Computed values

| formula | space group | case | theory | remark | result |
|---|---|---|---|---|---|
| ordered Ge$_{0.25}$Si$_{0.75}$O$_2$ | C2/m, monoclinic | -3% equibiaxial strain in (100) | DFT-PBE | doubtful | strain energy 25.51 meV atom⁻¹ |
| ordered AlP$_{0.5}$As$_{0.5}$ | R3m, rhombohedral | +2% biaxial strain parallel to (0001), zero out-of-plane strain | GFN1-xTB (tight binding) | - | strain energy 8.438 meV atom⁻¹; average in-plane stress (tensile positive) 2.983 GPa |
| ordered LiTa$_{0.5}$Nb$_{0.5}$O$_3$ | R$\bar{3}$, rhombohedral | -3% [11$\bar{2}$0] uniaxial strain | MACE-MPA-0 (machine-learned potential) | - | strain energy 6.926 meV atom⁻¹; uniaxial stress σ (positive in tension) -6.682 GPa |
| AuPd | R$\bar{3}$m, rhombohedral | +2.4% biaxial strain parallel to (0001), zero out-of-plane strain | PET-MAD-S 1.6 (machine-learned potential) | - | strain energy 16.44 meV atom⁻¹; average in-plane stress (tensile positive) 6.339 GPa |
| PbZrO3 | P4mm | -0.75% biaxial strain in the (001) plane | MACE-MPA-0 (machine-learned potential) | - | strain energy 0.834 meV atom⁻¹; average in-plane stress (tensile positive) -1.127 GPa |
| ordered FeSe$_{0.75}$Te$_{0.25}$ | Pmm2, orthorhombic | +2% equibiaxial strain in (001) | AM05 | doubtful: it includes the strain energy of another functional's geometry | strain energy 3.534 meV atom⁻¹ |
| ordered In$_{0.8}$Ga$_{0.2}$P$_{0.6}$Sb$_{0.4}$ | R3m, rhombohedral | +1.5% equibiaxial strain in (0001) | PET-MAD-S 1.6 (machine-learned potential) | - | strain energy 3.808 meV atom⁻¹; average in-plane stress (tensile positive) 1.450 GPa |
| tetragonal TiCaO$_3$ | I4/mcm, tetragonal | +0.75% [100] uniaxial strain | rigid-ion Morse (force field) | - | strain energy 0.471 meV atom⁻¹; uniaxial stress σ (positive in tension) 1.792 GPa |
| Co$_4$WNb | F$\bar{4}$3m, cubic | +1.5% [001] uniaxial strain | MACE-MPA-0 (machine-learned potential) | - | strain energy 1.816 meV atom⁻¹; uniaxial stress σ (positive in tension) 3.115 GPa |
| K2NaCl3 | P-3m1 | -1.2% biaxial strain in the (0001) plane | r2SCAN+D3(BJ) | - | strain energy 1.089 meV atom⁻¹; average in-plane stress (tensile positive) -0.399 GPa |
| ordered Ge$_{0.7}$Si$_{0.3}$ | R3m, rhombohedral | +1.5% [0001] uniaxial strain | Tersoff (force field) | - | strain energy 2.459 meV atom⁻¹; uniaxial stress σ (positive in tension) 2.371 GPa |
| WMoSe4 | - | sheet, +1% biaxial strain in its plane | PET-OMat-S (machine-learned potential) | - | strain energy 2.515 meV atom⁻¹; mean in-plane 2D stress (positive = tensile) 1.243 N/m |